Simulation summary

Calculations on Ra2ZrTiO6 (Fm-3m) with PBE0 (remark: doubtful: it includes the strain energy of another functional's geometry) yield an enthalpy of mixing ΔH_mix from the Pm-3m end members RaTiO3 and RaZrO3 of -7.207 meV per atom.